Crystal  Space group  Case  Functional  Remark  Result
CuAu3Mg4 (11-20)  R-3m, no. 166  11.4 Å thick layer  BLYP  -  WF 3.28 eV
SrSeO3 (100)  P21/m, no. 11  16.9 Å thick layer  GGA-PBEsol  -  electron affinity χ 1.48 eV
AuAg5Ge2  Amm2, no. 38  -  GGA-PBEsol  -  density 10.86 g/cm³; average nearest-neighbor distance 2.835 Å; lattice parameter along the a axis 4.650 Å; cell parameter along the b axis 5.762 Å; c 10.06 Å; average bond length from Ag to its 12 closest atoms 2.878 Å
Sr4Bi2S  I4/mmm  -  DFT-LDA  -  formation energy per atom -1.28 eV atom⁻¹
NiPtY2C  P4/mmm, no. 123  neutral C vacancy, 30-atom supercell, elemental reference states  DFT-LDA  doubtful: it includes the strain energy of another functional's geometry  formation energy 1.01 eV
Fr2KCl3  P-3m1  -  r²SCAN  -  bulk modulus B_0 15 GPa
Pd3NiSb8  R-3  (0001) surface, 11.1 Å film  GGA-PBEsol  -  WF 4.45 eV
Hg7Se2Te5  Cm, no. 8  -  r²SCAN+D3(BJ)-ATM  -  calculated energy gap between occupied and unoccupied states 0.000 eV